Calculated properties

formula; space group; case; theory; result; measured
Na2Zn2O3; P4_32_12, #96; temperature: 300; HSE06; lattice part of the thermal conductivity parallel to c at room temperature (Boltzmann transport theory, HSE06 hybrid DFT) 4.00 W/(m K); -
Al2SiTe; I-42d, #122; temperature: 300; HSE06; lattice part of the thermal conductivity parallel to c at room temperature (Boltzmann transport theory, HSE06 hybrid DFT) 14.99 W/(m K); -
perovskite lanthanum scandium oxide; -; temperature: 300; HSE06; lattice part of the thermal conductivity parallel to c at room temperature (Boltzmann transport theory, HSE06 hybrid DFT) 5.55 W/(m K); -
Mg2SnGeN4; Pc, #7; temperature: 300, grain: 20; HSE06; lattice part of the thermal conductivity parallel to c at room temperature (Boltzmann transport theory, HSE06 hybrid DFT) 48.15 W/(m K); -
MgHgSi2P4; I-4, #82; temperature: 300; HSE06; lattice part of the thermal conductivity parallel to c at room temperature (Boltzmann transport theory, HSE06 hybrid DFT) 7.35 W/(m K); -
AgZnGaTe3; I-42d; temperature: 300, grain: 20; HSE06; lattice part of the thermal conductivity parallel to c at room temperature (Boltzmann transport theory, HSE06 hybrid DFT) 2.55 W/(m K); -
Ca2ScSbO6; P21/c; temperature: 300; HSE06; lattice part of the thermal conductivity parallel to c at room temperature (Boltzmann transport theory, HSE06 hybrid DFT) 6.87 W/(m K); -
ferroelectric LN; -; temperature: 300; HSE06; lattice part of the thermal conductivity parallel to c at room temperature (Boltzmann transport theory, HSE06 hybrid DFT) 4.93 W/(m K); thermal conductivity 4.4 W/(m K) (single crystal, along c, 300 K)
AgHg2AlS4; I-42m, #121; temperature: 300; HSE06; lattice part of the thermal conductivity parallel to c at room temperature (Boltzmann transport theory, HSE06 hybrid DFT) 0.75 W/(m K); -
double perovskite Ba2MgWO6; Fm-3m; temperature: 300; HSE06; lattice part of the thermal conductivity parallel to c at room temperature (Boltzmann transport theory, HSE06 hybrid DFT) 6.59 W/(m K); -
Cu2GeO3; Cmc2_1, #36; temperature: 300; HSE06; lattice part of the thermal conductivity parallel to c at room temperature (Boltzmann transport theory, HSE06 hybrid DFT) 1.83 W/(m K); -
KNbO2(SeO4)·H2O; P21/c; temperature: 300; HSE06; lattice part of the thermal conductivity parallel to c at room temperature (Boltzmann transport theory, HSE06 hybrid DFT) 1.21 W/(m K); -
InGeSe; R-3m; temperature: 300; HSE06+D3; lattice part of the thermal conductivity parallel to c at room temperature (Boltzmann transport theory, HSE06 hybrid DFT) 2.73 W/(m K); -
ordered Mg0.5Cd0.5Te; P-4m2, #115; temperature: 300; HSE06; lattice part of the thermal conductivity parallel to c at room temperature (Boltzmann transport theory, HSE06 hybrid DFT) 5.72 W/(m K); -
alpha-rhombohedral elemental boron; -; temperature: 300; HSE06; lattice part of the thermal conductivity parallel to c at room temperature (Boltzmann transport theory, HSE06 hybrid DFT) 195.85 W/(m K); B (phase not stated): thermal conductivity 28.6 W/(m K) (polycrystal, 293 K)
SmAsO4; I41/a; temperature: 300; HSE06; lattice part of the thermal conductivity parallel to c at room temperature (Boltzmann transport theory, HSE06 hybrid DFT) 6.05 W/(m K); -
SbO2(OH); P2_1/c, #14; temperature: 300; HSE06; lattice part of the thermal conductivity parallel to c at room temperature (Boltzmann transport theory, HSE06 hybrid DFT) 10.72 W/(m K); -
Ag2In2SeS3; C2; temperature: 300; HSE06; lattice part of the thermal conductivity parallel to c at room temperature (Boltzmann transport theory, HSE06 hybrid DFT) 1.59 W/(m K); -
CdInSbTe; Pmn2_1, #31; temperature: 300; HSE06; lattice part of the thermal conductivity parallel to c at room temperature (Boltzmann transport theory, HSE06 hybrid DFT) 5.74 W/(m K); -
ZnIn2SnO6; Ibca, #73; temperature: 300; HSE06; lattice part of the thermal conductivity parallel to c at room temperature (Boltzmann transport theory, HSE06 hybrid DFT) 5.26 W/(m K); -
β-B2O3; Cmc21; temperature: 300, grain: 1; HSE06; lattice part of the thermal conductivity parallel to c at room temperature (Boltzmann transport theory, HSE06 hybrid DFT) 128.07 W/(m K); B2O3 (amorphous): thermal conductivity 0.58 W/(m K) (300 K)
Mg2NbN3; P2_1/c, #14; temperature: 300, grain: 50; HSE06; "lattice part of the thermal conductivity parallel to c at room temperature (Boltzmann transport theory, HSE06 hybrid DFT) 7.34 W/(m K); proportion of κ_lat remaining with grain-boundary scattering in 50 nm grains at room temperature (HSE06 hybrid functional) 54.1 %"; -
BiCdO3; R3, #146; temperature: 300; HSE06; lattice part of the thermal conductivity parallel to c at room temperature (Boltzmann transport theory, HSE06 hybrid DFT) 1.84 W/(m K); -
rock-salt MgS; Fm-3m; temperature: 300; HSE06; lattice part of the thermal conductivity parallel to c at room temperature (Boltzmann transport theory, HSE06 hybrid DFT) 15.70 W/(m K); -